* Mg3Ga2Al in Ibam: r2SCAN field gradient Vzz (Ga) -4.13 ×10²¹ V/m², field gradient's asymmetry (Ga) 0.26, quadrupole coupling size (Ga) 17.1 MHz, highest NQR line (Ga) 8.62 MHz, field gradient Vzz (Al) 0.54 ×10²¹ V/m², field gradient's asymmetry (Al) 0.56
* RbPmTe$_2$ in R$\bar{3}$m: r2SCAN+rVV10 field gradient Vzz (Rb) -2.97 ×10²¹ V/m², field gradient's asymmetry (Rb) 0.00, quadrupole coupling size (Rb) 9.60 MHz, highest NQR line (Rb) 4.80 MHz, field gradient Vzz (Te) -0.138 ×10²¹ V/m², field gradient's asymmetry (Te) 0.00
* InBiTl2I6 in No. 146: r2SCAN+rVV10 field gradient Vzz (Bi) 0.79 ×10²¹ V/m², field gradient's asymmetry (Bi) 0.00, quadrupole coupling size (Bi) 8.03 MHz, highest NQR line (Bi) 1.34 MHz, field gradient Vzz (In) 0.82 ×10²¹ V/m², field gradient's asymmetry (In) 0.00
* CaAg$_8$Al$_4$ in I4/mmm: r2SCAN field gradient Vzz (Ca) 0.36 ×10²¹ V/m², field gradient's asymmetry (Ca) 0.00, quadrupole coupling size (Ca) 0.357 MHz, highest NQR line (Ca) 0.077 MHz, field gradient Vzz (Al) -0.73 ×10²¹ V/m², field gradient's asymmetry (Al) 0.11
* Y$_3$Au$_4$Al$_2$ in C2/m: r2SCAN field gradient Vzz (Al) 3.17 ×10²¹ V/m², field gradient's asymmetry (Al) 0.41, quadrupole coupling size (Al) 11.2 MHz, highest NQR line (Al) 3.27 MHz
* Y$_3$O in P6$_3$22: r2SCAN field gradient Vzz (Y) -2.51 ×10²¹ V/m², field gradient's asymmetry (Y) 0.40, field gradient Vzz (O) -0.28 ×10²¹ V/m², field gradient's asymmetry (O) 0.00, quadrupole coupling size (O) 0.174 MHz, highest NQR line (O) 0.052 MHz
* Ti$_2$Co$_3$Ge in P6$_3$/mmc: r2SCAN field gradient Vzz (Ti) -0.48 ×10²¹ V/m², field gradient's asymmetry (Ti) 0.00, quadrupole coupling size (Ti) 2.86 MHz, highest NQR line (Ti) 0.612 MHz, field gradient Vzz (Co) 2.94 ×10²¹ V/m², field gradient's asymmetry (Co) 0.37
* Y$_7$GaS$_5$ in Cmcm: r2SCAN field gradient Vzz (Ga) -2.68 ×10²¹ V/m², field gradient's asymmetry (Ga) 0.92, quadrupole coupling size (Ga) 11.1 MHz, highest NQR line (Ga) 6.28 MHz